| Compound | Space group | Case | Theory | Remark | Result |
|---|---|---|---|---|---|
| ZnInGaO4 | R3m, #160 | beryllium atom occupying a zinc lattice site, direction-averaged, ordered cell, neutral charge state | PBEsol (partly with r2SCAN force constants) + T-matrix and Boltzmann transport | the same calculation in r2SCAN missed its lab check; the real, disordered material conducts heat much less well | defect density threshold for 10% suppression of κph at T = 300 K 1.1e+20 per cm³ |
| ZB InP | - | titanium atom occupying an indium lattice site, q = +1, without phonon-carrier scattering | r2SCAN + T-matrix and Boltzmann transport | this method missed its lab check on dopants that give free carriers; the defect's scattering is probably a little low | defect density threshold for 10% suppression of κph at T = 300 K 5.4e+18 per cm³; defect density threshold for 50% suppression of κph at T = 300 K 7e+19 per cm³ |
| 3C-SiC | F-43m, #216 | arsenic atom occupying a carbon lattice site, q = +1, without phonon-carrier scattering | HSE06 (partly with r2SCAN force constants) + T-matrix and Boltzmann transport | the same calculation in r2SCAN missed its lab check on dopants that give free carriers; the defect's scattering is probably a little low; may not be converged in the phonon mesh | defect density threshold for 10% suppression of κph at T = 300 K 2.4e+18 per cm³; defect density threshold for 50% suppression of κph at T = 300 K 6e+19 per cm³ |
| diamond cubic Si | - | substitutional niobium atom, charge state +1, off-center Nb, free-carrier scattering neglected | r2SCAN + T-matrix and Boltzmann transport | this method missed its lab check on dopants that give free carriers | defect density threshold for 10% suppression of κph at T = 300 K 2.9e+18 per cm³; defect density threshold for 50% suppression of κph at T = 300 K 5.2e+19 per cm³ |
| diamond (C) | - | substitutional oxygen atom, charge-neutral, N↑ − N↓ = 2 | PBEsol (partly with r2SCAN force constants) + T-matrix and Boltzmann transport | the same calculation in r2SCAN missed its lab check; leaves out scattering by the defect's spin or reorientation; from a small supercell, whose images affect the defect strongly | defect density threshold for 10% suppression of κph at T = 300 K 2.5e+18 per cm³; defect density threshold for 50% suppression of κph at T = 300 K 3.8e+19 per cm³ |
| zinc-blende BN | - | arsenic atom occupying a boron lattice site, q = +2, without phonon-carrier scattering | HSE06 (partly with r2SCAN force constants) + T-matrix and Boltzmann transport | the same calculation in r2SCAN missed its lab check on dopants that give free carriers; the defect's scattering is probably a little low; from a small supercell, whose images affect the defect strongly | defect density threshold for 10% suppression of κph at T = 300 K 2.6e+18 per cm³; defect density threshold for 50% suppression of κph at T = 300 K 5.6e+19 per cm³ |
| cubic BAs | - | phosphorus atom occupying a boron lattice site, charge-neutral | r2SCAN + T-matrix and Boltzmann transport | this method missed its lab check; rough, as its electronic state depends on the k-points | defect density threshold for 10% suppression of κph at T = 300 K 4.1e+17 per cm³; defect density threshold for 50% suppression of κph at T = 300 K 4.1e+18 per cm³ |
| wurtzite GaN | P63mc | vacancy on N's site, charge +3, no free-carrier scattering, averaged over directions | PBEsol (partly with r2SCAN force constants) + T-matrix and Boltzmann transport | the same calculation in r2SCAN missed its lab check on dopants that give free carriers; the defect's scattering is probably a little low; a lower structure may have been missed; this charge state may not be the stable one | defect density threshold for 10% suppression of κph at T = 300 K 4.1e+18 per cm³; defect density threshold for 50% suppression of κph at T = 300 K 5.8e+19 per cm³ |
| corundum (Al2O3) | - | rhenium atom occupying an aluminum lattice site, charge state +1, 3 unpaired electrons, free-carrier scattering neglected, directionally averaged | PBEsol (partly with r2SCAN force constants) + T-matrix and Boltzmann transport | the same calculation in r2SCAN missed its lab check on dopants that give free carriers; the defect's scattering is probably a little low; leaves out scattering by the defect's spin or reorientation; may not be converged in the phonon mesh | defect density threshold for 10% suppression of κph at T = 300 K 1.4e+19 per cm³; defect density threshold for 50% suppression of κph at T = 300 K 2.5e+20 per cm³ |
| wurtzite AlN | P63mc, #186 | hydrogen atom occupying a nitrogen lattice site, charge state -2, off-site H (interstitial–vacancy-like), free-carrier scattering neglected, directionally averaged | r2SCAN + T-matrix and Boltzmann transport | this method missed its lab check on dopants that give free carriers; the defect's scattering is probably a little low; its structure depends on the supercell's size | defect density threshold for 10% suppression of κph at T = 300 K 5.1e+18 per cm³; defect density threshold for 50% suppression of κph at T = 300 K 6.9e+19 per cm³ |
| rutile GeO2 | P42/mnm, #136 | silicon atom occupying a germanium lattice site, charge state 0, orientational average | r2SCAN + T-matrix and Boltzmann transport | this method missed its lab check | defect density threshold for 10% suppression of κph at T = 300 K 1.5e+20 per cm³ |
| zinc-blende AlP | F-43m, #216 | tantalum atom occupying an aluminum lattice site, charge-neutral, N↑ − N↓ = 2 | HSE06 (partly with r2SCAN force constants) + T-matrix and Boltzmann transport | the same calculation in r2SCAN missed its lab check; leaves out scattering by the defect's spin or reorientation | defect density threshold for 10% suppression of κph at T = 300 K 1.4e+18 per cm³; defect density threshold for 50% suppression of κph at T = 300 K 4.6e+19 per cm³ |
| wurtzite ZnO | P63mc, #186 | molybdenum atom occupying a zinc lattice site, charge state +4, free-carrier scattering neglected, directionally averaged | PBEsol (partly with r2SCAN force constants) + T-matrix and Boltzmann transport | the same calculation in r2SCAN missed its lab check on dopants that give free carriers; the defect's scattering is probably a little low; the change in the bonds probably reaches beyond the atoms calculated; rough, as a distortion around the defect is nearly unstable | defect density threshold for 10% suppression of κph at T = 300 K 2.1e+18 per cm³; defect density threshold for 50% suppression of κph at T = 300 K 4.4e+19 per cm³ |
| zinc-blende BP | F-43m | interstitial Ni, neutral | HSE06 (partly with r2SCAN force constants) + T-matrix and Boltzmann transport | the same calculation in r2SCAN missed its lab check | defect density threshold for 10% suppression of κph at T = 300 K 3.9e+18 per cm³; defect density threshold for 50% suppression of κph at T = 300 K 7.6e+19 per cm³ |
| rutile SnO2 | - | nitrogen atom occupying an oxygen lattice site, charge state -1, free-carrier scattering neglected, directionally averaged | HSE06 (partly with r2SCAN force constants) + T-matrix and Boltzmann transport | the same calculation in r2SCAN missed its lab check on dopants that give free carriers; the defect's scattering is probably a little low | defect density threshold for 10% suppression of κph at T = 300 K 2.1e+20 per cm³ |
| zinc-blende AlAs | - | molybdenum atom occupying an aluminum lattice site, net charge: +1, unpaired electrons: 2, free-carrier scattering omitted | PBEsol (partly with r2SCAN force constants) + T-matrix and Boltzmann transport | the same calculation in r2SCAN missed its lab check on dopants that give free carriers; the defect's scattering is probably a little low; leaves out scattering by the defect's spin or reorientation | defect density threshold for 10% suppression of κph at T = 300 K 5.7e+18 per cm³; defect density threshold for 50% suppression of κph at T = 300 K 8.2e+19 per cm³ |
| alpha-Ga2O3 | - | magnesium atom occupying a gallium lattice site, charge state -1, free-carrier scattering neglected, directionally averaged | PBEsol (partly with r2SCAN force constants) + T-matrix and Boltzmann transport | the same calculation in r2SCAN missed its lab check on dopants that give free carriers; the defect's scattering is probably a little low | defect density threshold for 10% suppression of κph at T = 300 K 3.9e+20 per cm³ |
| zinc-blende GeSi | F-43m | Pb on Si's site, ordered model, neutral | HSE06 (partly with r2SCAN force constants) + T-matrix and Boltzmann transport | the same calculation in r2SCAN missed its lab check; the real, disordered material conducts heat much less well | defect density threshold for 10% suppression of κph at T = 300 K 6.7e+17 per cm³; defect density threshold for 50% suppression of κph at T = 300 K 2.8e+19 per cm³ |
| MgO | Fm-3m | P on O's site, neutral, 1 unpaired electron | r2SCAN + T-matrix and Boltzmann transport | this method missed its lab check; leaves out scattering by the defect's spin or reorientation; the change in the bonds probably reaches beyond the atoms calculated | defect density threshold for 10% suppression of κph at T = 300 K 1.3e+19 per cm³; defect density threshold for 50% suppression of κph at T = 300 K 1.9e+20 per cm³ |
| monoclinic HfO2 | P21/c | Si on Hf's site, neutral, Si relaxed off the site, averaged over directions | PBEsol (partly with r2SCAN force constants) + T-matrix and Boltzmann transport | the same calculation in r2SCAN missed its lab check; the host's anharmonic force constants fit less well than usual; rough, as an atom is too loosely held to be harmonic | defect density threshold for 10% suppression of κph at T = 300 K 7.6e+18 per cm³; defect density threshold for 50% suppression of κph at T = 300 K 1.4e+20 per cm³ |